crystal	case	theory	remark	result
bare copper(111)	reaction HfCl4 → HfCl3* + Cl* at a full inhibitor layer of thiophene (bound by thiophene → C4H3S* + ½ H2; 4.7 per nm²), less one molecule per cell,, 1.48 nm² slab cell, gas phase at 10 Pa	transition-state theory on rev-vdW-DF2//r²SCAN+rVV10	not checked against measurements; an unconfirmed saddle; the inhibitors move aside, over an unknown barrier; with estimated vibrations	kB T² d ln k/dT for the reaction from the adsorbed state at 250 °C 0.18 eV; log10 of the first-order rate constant for reaction of the adsorbed species, in s⁻¹, at 250 °C 11.4; log10(k_rev/s⁻¹) at 250 °C 11.9; log10(forward TOF / s⁻¹) at 250 °C, without the back reaction 1.0
amorphous HfO2 film surface with an areal OH density of 6.7/nm²	reaction O-H* + GaMe3 → O-GaMe2* + CH4 (GaMe3 = trimethylgallium) at a full inhibitor layer of (dimethylamino)trimethylsilane (bound by SiMe3(NMe2) + H* → SiC3H9* + C2H7N; 2.5 per nm²), less one molecule per cell,, 1.19 nm² slab cell, gas phase at 10 Pa	transition-state theory on ωB97M-V//r²SCAN+rVV10	not checked against measurements; one patch of a glass that a learned potential made; with estimated vibrations	kB T² d ln k/dT for the reaction from the adsorbed state at 250 °C 0.52 eV; log10 of the first-order rate constant for reaction of the adsorbed species, in s⁻¹, at 250 °C 8.1; log10(k_rev/s⁻¹) at 250 °C -8.1; Arrhenius-form activation energy for release of the gaseous product from the surface at 250 °C 0.20 eV; base-10 logarithm of the product desorption rate constant in s⁻¹ at 250 °C 10.7; log10 of the reactive sticking probability at 250 °C -0.8
amorphous SiO2 film surface with an areal OH density of 4.1/nm²	reaction [C6H5O]* + MoO2Cl2 → Cl* + [C6H5O]MoO2Cl at a full inhibitor layer of phenol (bound by phenol + OH* → C6H5O* + H2O; 4.1 per nm²), 1.45 nm² slab cell, gas phase at 10 Pa	transition-state theory on optB88-vdW//r²SCAN+rVV10	not checked against measurements; one patch of a glass that a learned potential made; the slab has a lower form; with estimated vibrations	kB T² d ln k/dT for the reaction from the adsorbed state at 400 °C 2.21 eV; log10 of the first-order rate constant for reaction of the adsorbed species, in s⁻¹, at 400 °C -4.1; log10(k_rev/s⁻¹) at 400 °C 4.4; base-10 logarithm of the product desorption rate constant in s⁻¹ at 400 °C 12.6; log10 of the reactive sticking probability at 400 °C -17.1
bare TiN(100)	reaction [C4H7O2]* + MoO2Cl2 → Cl* + [C4H7O2]MoO2Cl* at a full inhibitor layer of butanoic acid (bound by nPrCOOH → C4H7O2* + ½ H2; 5.6 per nm²), 1.78 nm² cell, gas at 10 Pa	transition-state theory on rev-vdW-DF2//r²SCAN+rVV10	not checked against measurements; from a constrained structure, not a true saddle; the adsorbed precursor is ionized, so this holds only at about one per cell; the constraint may raise the top; with estimated vibrations	kB T² d ln k/dT for the reaction from the adsorbed state at 400 °C 1.98 eV; log10 of the first-order rate constant for reaction of the adsorbed species, in s⁻¹, at 400 °C -4.3; log10(forward TOF / s⁻¹) at 400 °C, without the back reaction -13.2
bare W(110)	reaction Y(MeCp)3 → C18H20Y* + H* (by C-H scission; Y(MeCp)3 = tris(methylcyclopentadienyl)yttrium) at a full inhibitor layer of aniline (bound by aniline → C6H6N* + ½ H2; 2.7 per nm²), 1.48 nm² cell, gas at 10 Pa	transition-state theory on rev-vdW-DF2//r²SCAN+rVV10	not checked against measurements; the inhibitors move aside, over an unknown barrier; with estimated vibrations	kB T² d ln k/dT for the reaction from the adsorbed state at 250 °C 0.91 eV; log10 of the first-order rate constant for reaction of the adsorbed species, in s⁻¹, at 250 °C 2.6; log10(k_rev/s⁻¹) at 250 °C 7.5; log10 of the reactive sticking probability at 250 °C -8.1
bare ruthenium(0001)	reaction Hf(NMe2)4 → C8H23HfN4* + H* (by C-H scission; Hf(NMe2)4 = tetrakis(dimethylamido)hafnium) at a full inhibitor layer of CF3C2H4SH (bound by CF3C2H4SH → C3H4SF3* + ½ H2; 5.7 per nm²), less one molecule per cell,, 1.57 nm² slab cell, gas phase at 10 Pa	transition-state theory on rev-vdW-DF2//r²SCAN+rVV10	not checked against measurements; an unconfirmed saddle; the reference layer relaxed to a lower form; with estimated vibrations	kB T² d ln k/dT for the reaction from the adsorbed state at 250 °C 1.79 eV; log10 of the first-order rate constant for reaction of the adsorbed species, in s⁻¹, at 250 °C -8.6; log10 of the reactive sticking probability at 250 °C -24.7